Computed values

- Fe2InSi (P4/mmm): MS-B86bl ΔE_f 0.02 eV per atom